Computed values

Crystal & Space group & Case & Method & Remark & Result \\
\hline
Cr4Rh4Ni5 & I4/m & (110) surface, 19.4 Å film & r2SCAN+rVV10 & - & DOS within ~0.2 eV of EF 1.025 states/eV per atom; spin polarisation in the vicinity of the Fermi level 36.88 %; max. atomic spin moment ms 3.199 Bohr magnetons \\
HfTaGe & I4/mmm & (001) surface, 14.6 Å film & WC & - & DOS within ~0.2 eV of EF 0.565 states/eV per atom \\
Mg2ZrTiO6 & P21/c & - & MACE-MPA-0 (machine-learned potential) & doubtful: the cell and its end members may not have kept one structure & enthalpy of mixing ΔH_mix from the Pnma end members MgTiO3 and MgZrO3 11.34 meV atom⁻¹ \\
Fr2NbBr6 & Fm-3m & (110) surface, 3.8 Å film & r2SCAN & - & computed band gap 0.0 eV \\
Y2CrMoCSi2 & Cm, no. 8 & - & PBEsol & - & Debye temperature ΘD from the average sound velocity 489.8 K \\
SrRh2Zn2 & I4/mmm, no. 139 & - & PBEsol & without LO-TO splitting & top zone-centre optical mode 224 cm^-1 \\
In2Al3GaP6 & Cm, no. 8 & - & PET-OMAD-S (machine-learned potential) & - & Voigt–Reuss–Hill shear modulus 34.25 GPa; E_VRH 87.96 GPa; maximum zone-centre vibrational frequency of the computational cell 452.9 cm^-1; enthalpy of mixing ΔH_mix from the C2/m end members InGa2P3 and InAl2P3 -3.594 meV atom⁻¹; Voigt-Reuss-Hill Poisson ratio ν_VRH 0.284; Vickers hardness predicted by an empirical model 5.172 GPa \\
Ag3PTe2S2 & Pc, no. 7 & - & PBEsol & - & ΔEf 0.0 eV per atom \\
LaPdSn (001) & Pnma, no. 62 & t_film = 15.8 Å & optB88-vdW & doubtful: it includes the strain energy of another functional's geometry & specific surface energy 1.4 J/m² \\
Al2SbBi (110) & I-42d, no. 122 & t_film = 17.7 Å & HSE06 & - & conduction band minimum below the vacuum level 3.9 eV \\
Pt3S2Se2Te2 & Cm, no. 8 & neutral tellurium vacancy defect (site 2 of 2), vs. pure elements, 36 atoms/cell & rVV10 & doubtful: it relaxed to a cell whose proportions differ from the given one's by over 8% & energy of formation 1.7 eV \\
BaFeRhAs2 (100) & I-4m2, no. 119 & t_film = 4.0 Å & WC & - & max. atomic spin moment ms 2.235 Bohr magnetons \\